Computed values

Q: What does r²SCAN+rVV10 give for Au3SbSe4 (space group P-1)?
A: The formation energy is -0.10 eV per atom.

Task: estimate the r²SCAN+D4 result for Sc2I2Br (space group C2/m).
Answer: formation energy -1.32 eV per atom

Q: What does r²SCAN give for Ba3HfSe5 (space group Pnma)?
A: The formation energy is -2.07 eV per atom.

Q: What does r²SCAN+U give for NiIn2GeO6 (space group Pc)?
A: The formation energy is -1.76 eV per atom.

Q: What does r²SCAN+rVV10 give for V3Se5 (space group C2/m)?
A: The formation energy is -0.96 eV per atom.

Q: What does r²SCAN give for Co3B2 (space group C2/m)?
A: The formation energy is -0.17 eV per atom.

Task: estimate the HSE06 result for Li24MnO13(O2) (space group P-1).
Answer: formation energy -1.76 eV per atom

Task: estimate the r²SCAN result for Sr4ScO5 (space group P-3m1).
Answer: formation energy -2.91 eV per atom

Task: estimate the r²SCAN result for AlRuO3 (space group C2/m).
Answer: formation energy -2.02 eV per atom

Q: What does r²SCAN+rVV10 give for Co3Ag3Sb4 (space group Pm) (spin polarisation off)?
A: The formation energy is -0.01 eV per atom.

Task: estimate the r²SCAN+rVV10 result for CuSe (space group P-3m1) (no spin).
Answer: formation energy -0.19 eV per atom
In the lab, CuSe (α, P63/mmc) shows a formation enthalpy of -39.5 kJ/mol (298.15 K, direct synthesis calorimetry).

Q: What does r²SCAN+U give for CuNi9O10 (space group P-1)?
A: The formation energy is -1.17 eV per atom.

Q: What does HSE06 give for LaPtNbO6 (space group P2_1/c)?
A: The formation energy is -2.30 eV per atom.

Q: What does r²SCAN+U give for AuCrTiMoO6 (space group Pmn2_1)?
A: The formation energy is -2.14 eV per atom.

Q: What does r²SCAN+rVV10 give for AuScTe3 (space group Pnma)?
A: The formation energy is -0.63 eV per atom.

Q: What does r²SCAN+U+rVV10 give for NiW2O7 (space group P1)?
A: The formation energy is -1.87 eV per atom.

Q: What does r²SCAN+U give for La2TiO5 (space group P2_1/c)?
A: The formation energy is -3.70 eV per atom.

Task: estimate the r²SCAN result for TlNdVN3 (space group P2_1/c) (spin polarisation off).
Answer: formation energy -0.97 eV per atom

Q: What does r²SCAN give for Nb5Si3 (space group P63/mcm)?
A: The formation energy is -0.63 eV per atom.
In experiments on Nb5Si3 (I4/mcm), the formation enthalpy is -116 kcal/mol, or -0.6288 eV/atom (298 K).

Q: What does HSE06 give for SrMgTe2 (space group I-42d)?
A: The formation energy is -1.35 eV per atom.

Q: What does r²SCAN give for NaCoTaS3 (space group P3m1)?
A: The formation energy is -1.05 eV per atom.

Q: What does r²SCAN give for Y2Mg4C3Se (space group R-3m)?
A: The formation energy is -0.26 eV per atom.

Task: estimate the r²SCAN result for Cs3SI (space group Cmcm).
Answer: formation energy -1.40 eV per atom

Task: estimate the r²SCAN result for TaMo4C (space group P4mm).
Answer: formation energy -0.22 eV per atom